crystal; space group; method; result
Pb2SnTiO6; P4/mmm; GGA-PBE; "D_calc 8.496 g/cm^3; average nearest-neighbor distance 2.156 Å; unit-cell edge length a 4.054 Å; lattice parameter c 8.052 Å; average of the 12 shortest interatomic distances from the Pb site 2.860 Å"
ZrMoPtSe6; R3; rev-vdW-DF2; "D_calc 6.964 g/cm^3; average nearest-neighbor distance 2.577 Å; unit-cell edge length a 6.230 Å; lattice parameter c 18.22 Å; average of the 6 shortest interatomic distances from the Mo site 2.580 Å"